DFT results

Formula & Symmetry & System & Theory & Remark & Result \\
\hline
ordered W$_{0.5}$Mo$_{0.5}$O$_{3}$ & P4/n & uniaxial strain ε = -1% along [100] & PBEsol & - & c-axis lattice parameter 7.954 Å; D$_{calc}$ 5.835 g/cc; mean nearest-neighbour distance 1.815 Å; shortest bond length from Mo to its first coordination sphere 1.730 Å; maximum first-shell Mo–neighbour separation r$_{max}$ 1.892 Å; mean lateral strain ε$_{lat}$ 0.106 % \\
ordered AlP$_{0.4}$As$_{0.6}$ & R3m & - & PBEsol & doubtful & c-axis lattice parameter 48.43 Å \\